{"compound": "stishovite (SiO2)", "space_group": "P42/mnm", "system": "(001) surface, 4.0 Å film", "method": "DFT-r2SCAN", "average nearest-neighbor distance ⟨dNN⟩ [Å]": 1.651, "slab thickness between the outermost nuclei [Å]": 2.925, "shortest interatomic contact [Å]": 1.622}